Simulation summary

formula  symmetry  case  method  calculated band gap [eV]
Ca₂BiSbO₆  C2/m, no. 12  keeping the Ba₂BiSbO₆ lattice  HSE06@PBE  2.98
TaTiCo₆  Pmm2, no. 25  ε_biax = +2% in the (001) plane  BEEF-vdW  0.00